First-principles data

PBEsol gives a neutral vacant molybdenum site (Va<sub>Mo</sub>) in NbW<sub>6</sub>Mo (space group P4/mmm, no. 123) (32-atom cell, from the pure elements) a defect formation enthalpy ΔH<sub>f</sub> of 3.96 eV.
HSE06 predicts that a neutral interstitial boron atom (B<sub>i</sub>) in Au<sub>5</sub>Ag (space group Amm2, no. 38) (36-atom cell, Ag-rich) (remark: doubtful: it includes the strain energy of another functional's geometry) has a defect formation enthalpy ΔH<sub>f</sub> of 1.47 eV.
r2SCAN predicts that a neutral Y vacancy (site 2 of 3) in Y5SiSe5 (space group P-1) (33-atom cell, from the pure elements) has a defect formation enthalpy ΔH<sub>f</sub> of 3.65 eV.
PBEsol gives a neutral vacant antimony site (Va<sub>Sb</sub>) (3-fold site) in KV<sub>3</sub>Sb<sub>5</sub> (potassium vanadium antimonide) (space group P6/mmm, no. 191) (27-atom cell, from the pure elements) a defect formation enthalpy ΔH<sub>f</sub> of 1.07 eV.